Computed values

r²SCAN run on ScBeAlSi₂ [#156] finished: formation energy = -0.26 eV per atom
r2SCAN+rVV10 run on Zr₂HS₃Br₃ [#8] finished: formation energy = -1.39 eV per atom